DFT results

r²SCAN+rVV10 run on near-interface O dangling bond back-bonded to two Hf for amorphous HfO2 on monolayer MoS2, 1.4 Å into the amorphous HfO2 from interface 2, total charge 0, reaction: O-H + H′2 → O-H′ + HH′ (remark: one path at one site in one model; not checked against measurements) finished: initial state (IS) energy with the noninteracting neutral passivated defect and H2 gas molecule as the reference = 0.14 eV, energy of the transition state with respect to a lone neutral passivated site and a free H2 molecule = 1.40 eV, relative energy of the final state (zero = neutral passivated site alone + H2 gas) = 0.11 eV